First-principles data

| Crystal | Case | Functional | Remark | Interatomic distance between bonded C and H atoms [Å] | Vertical position with respect to the top non-H surface atom prior to adsorption [Å] |
|---|---|---|---|---|---|
| amorphous SiO$_2$ after drying, with 1.4 free OH/nm² and exposed, strained Si centers | C atom (bonded to H and 2 N; C-N 1.31 to 1.37 Å) of intact adsorbed 1,2,4-triazole, 0.69 nm⁻² coverage | r2SCAN+rVV10 | one small patch, and a learned potential made the glass; the surface is metastable, as it has a lower form | 1.08 | 0.8 |